| formula | space group | method | ΔE (ZrBeSi-type phase − this phase) [meV atom⁻¹] |
|---|---|---|---|
| half-Heusler MgPtSb | F-43m | DFT (r2SCAN) | 348 |
| LiAlSi | F-43m | DFT (r2SCAN) | 181 |
| half-Heusler ScPtBi | - | DFT (r2SCAN) | 356 |
| half-Heusler TiNiSn | - | DFT (r2SCAN) | 192 |